Simulation summary

Within vdW-DF2, PdPtHfY [F-43m] is found to have a bulk modulus B of 113 GPa.

MnNbTa [Imma] was studied in HSE06 (remark: doubtful), where its bulk modulus B equals 143 GPa.

Within MACE-MPA-0 (machine-learned potential), Cd5S4Te [R3m] is found to have a bulk modulus B of 45 GPa.

ZrSrF6 [Fm-3m] was studied in r2SCAN, where its bulk modulus B equals 51 GPa.

Within PBEsol, Zn3AgCu2Pd6 [P-1] is found to have a bulk modulus B of 167 GPa.

Nb2Mo3 [I4/mmm] was studied in PBEsol, where its bulk modulus B equals 240 GPa.

Within PET-OMat-S (machine-learned potential), Co4Nb2Ta2SiGe3 [I-42m] is found to have a bulk modulus B of 188 GPa.

BeCu2Cl4 [I-42m] was studied in GFN1-xTB (tight binding), where its bulk modulus B equals 34 GPa.